Computed values

WC gives AuPt<sub>4</sub> [R-3m, rhombohedral] a DOS near E<sub>F</sub> (about ±0.2 eV) of 1.472 states/eV per atom.
r2SCAN+D3(BJ) predicts that GaNb<sub>5</sub> [P2/m, monoclinic] (uniaxial strain ε = +1.5% along [100]) has a DOS near E<sub>F</sub> (about ±0.2 eV) of 0.814 states/eV per atom.
r2SCAN gives AuCoCuSn [P3m1, trigonal] (5 GPa) a DOS near E<sub>F</sub> (about ±0.2 eV) of 0.537 states/eV per atom, a mean Fermi speed of 4.015 10⁵ m/s, a direction-averaged Drude plasma frequency of 4.031 eV, an intraband plasma energy for polarisation parallel to the basal plane of 4.322 eV, a c-axis unscreened plasma energy of 3.374 eV and a direction-averaged ρλ of 13.94 10⁻¹⁶ Ω m².
vdW-DF2 gives CuNb2Sb3 [P-4m2] a DOS near E<sub>F</sub> (about ±0.2 eV) of 0.701 states/eV per atom.
HSE06 gives CoCu<sub>2</sub>Sn<sub>2</sub> [P3m1, trigonal] (16 GPa) a DOS near E<sub>F</sub> (about ±0.2 eV) of 0.284 states/eV per atom.
optB88-vdW gives AlIn<sub>2</sub>Sc [P4/mmm, tetragonal] a DOS near E<sub>F</sub> (about ±0.2 eV) of 0.490 states/eV per atom.
HSE06 predicts that L12 Rh<sub>3</sub>Zr (+1.2% (111) biaxial strain) has a DOS near E<sub>F</sub> (about ±0.2 eV) of 0.569 states/eV per atom, a mean Fermi speed of 6.135 10⁵ m/s, an energy relative to the unstrained structure of 6.413 meV atom⁻¹ and a mean in-plane normal stress in the tension-positive convention of 5.584 GPa.
MS2 predicts that AlHfInZr [P4mm, tetragonal] (at the lattice parameters of HfTiInAl) has a DOS near E<sub>F</sub> (about ±0.2 eV) of 0.651 states/eV per atom and a mean Fermi speed of 4.293 10⁵ m/s.
PBEsol+SOC gives NbTi<sub>3</sub>Zn<sub>2</sub> [P4/mmm, tetragonal] a DOS near E<sub>F</sub> (about ±0.2 eV) of 1.040 states/eV per atom.
r2SCAN+D3(BJ)-ATM+SOC gives Au<sub>2</sub>Nb<sub>5</sub>Ta<sub>3</sub> [Amm2, orthorhombic] a DOS near E<sub>F</sub> (about ±0.2 eV) of 0.899 states/eV per atom.
LDA gives PtRu<sub>2</sub> [P-62m, hexagonal] (at the lattice parameters of Ru<sub>2</sub>Ni) a DOS near E<sub>F</sub> (about ±0.2 eV) of 0.989 states/eV per atom.
LDA gives ZrNiAgAl [P-3m1] a DOS near E<sub>F</sub> (about ±0.2 eV) of 0.497 states/eV per atom.